When a 5-layer stack of MoS2 in AbA CaC AcA CaC AcA stacking (sites lettered from the bottom, anions in capitals) is calculated with HSE06 on r2SCAN+rVV10 geometries (remark: not checked against measurements), the average electrostatic potential at the atoms of layer 2 relative to those of layer 1 (layers numbered from the bottom) is 56.6 mV, the average electrostatic potential at the atoms of layer 3 relative to those of layer 2 (layers numbered from the bottom) is -0.1 mV, the average electrostatic potential at the atoms of layer 4 relative to those of layer 3 (layers numbered from the bottom) is -0.2 mV and the average electrostatic potential at the atoms of layer 5 relative to those of layer 4 (layers numbered from the bottom) is -6.5 mV.

We ran DFT-LDA on a 5-layer stack of WSe2 in AbA CaC BcB AbA BaB stacking (site letters run upward through the stack, cations lowercase and anions uppercase) (remark: not checked against measurements) and found that its average electrostatic potential at the atoms of layer 2 relative to those of layer 1 (layers numbered from the bottom) is 77.9 mV, its average electrostatic potential at the atoms of layer 3 relative to those of layer 2 (layers numbered from the bottom) is 65.4 mV, its average electrostatic potential at the atoms of layer 4 relative to those of layer 3 (layers numbered from the bottom) is 64.5 mV and its average electrostatic potential at the atoms of layer 5 relative to those of layer 4 (layers numbered from the bottom) is -12.1 mV.

We ran rev-vdW-DF2 with spin-orbit coupling on a 5-layer stack of WS2 in AbA CaC AbA BcB CbC stacking (sites lettered from the bottom, anions in capitals) (remark: not checked against measurements) and found that its average electrostatic potential at the atoms of layer 2 relative to those of layer 1 (layers numbered from the bottom) is 68.0 mV, its average electrostatic potential at the atoms of layer 3 relative to those of layer 2 (layers numbered from the bottom) is -60.1 mV, its average electrostatic potential at the atoms of layer 4 relative to those of layer 3 (layers numbered from the bottom) is -61.0 mV and its average electrostatic potential at the atoms of layer 5 relative to those of layer 4 (layers numbered from the bottom) is -9.1 mV.

When a 4-layer stack of BN in Ab Bc Ab Ba stacking (site letters run upward through the stack, cations lowercase and anions uppercase) is calculated with rev-vdW-DF2 (remark: not checked against measurements), the average electrostatic potential at the atoms of layer 2 relative to those of layer 1 (layers numbered from the bottom) is 156.8 mV, the average electrostatic potential at the atoms of layer 3 relative to those of layer 2 (layers numbered from the bottom) is -132.0 mV and the average electrostatic potential at the atoms of layer 4 relative to those of layer 3 (layers numbered from the bottom) is -30.6 mV.